At the LDA level, the (10-10) face of TaGeC2 in P6_3mc, No. 186 (11.3 Å film) shows a workfunction of 5.0 eV.

According to PW91, the (100) face of Co2Pd in Immm, No. 71 (6.5 Å film) (remark: doubtful: it includes the strain energy of another functional's geometry) has a surface energy σ of 1.9 J/m^2.

According to LDA, the (100) face of TaMn in Cmmm, No. 65 (11.1 Å film) has a density of states within about 0.2 eV of the Fermi energy of 0.896 states/eV per atom, a spin polarization P close to the Fermi level of -1.97 % and a largest local magnetic moment (spin contribution) of 3.328 μB.

According to PBEsol, a (11-20)-cut slab of Sb (about 11 Å thick, with Sn for the outermost Sb) has a computed electronic band gap of 0.0 eV.